pyrite-type PdSe$_{2}$, shear strain of +1.8% between the [110] and [001] directions by r2SCAN+SOC => E(ε) − E(0) 0.604 meV atom⁻¹, τ 0.523 GPa
Sr2Pt4Si3 (I-4m2), -2% biaxial strain in the (100) plane by DFT-r2SCAN => volume per atom 19.2 Å³ per atom
orthorhombic RuRh (Pmma) by BEEF-vdW => formation enthalpy 0.03 eV atom⁻¹
ScAgLi2 (Fm-3m) by MS0 => near-Fermi-level density of states (DOS, window half-width ≈ 0.2 eV) 1.239 states/eV per atom, Fermi-surface average of v$_{F}$ 2.756 10⁵ m/s